DFT results

## In4GaP5 (space group I-4), start: r²SCAN
G0W0 from r²SCAN results
direct QP gap minus fundamental QP gap (G_0W_0 from r2SCAN): 0.00 eV

## M′-NdO4Ta, start: r²SCAN
G0W0 from r²SCAN results
remark: 4f levels left out
direct QP gap minus fundamental QP gap (G_0W_0 from r2SCAN): 0.38 eV